According to RPBE//rev-vdW-DF2, loss of the last ligand from Al(N(CH3)3)* to form Al* and N(CH3)3* on Rh(111) has an activation barrier relative to the adsorbed reactant of 1.17 eV.